{"compound": "an O vacancy near the interface of SiO2 on Si0.75Ge0.25(001) strained to Si", "system": "5.7 Å into the amorphous SiO2 from interface 1, total charge 0, reaction: Si-Si + HCl → Si-Cl + H-Si", "method": "r²SCAN+rVV10", "remark": "one path at one site in one model; an end point may not be fully relaxed; may include a change elsewhere in the stack; the reactants have a lower arrangement; not checked against measurements", "energy of the reaction-path starting point relative to the neutral site and HCl at infinite separation [eV]": -0.23}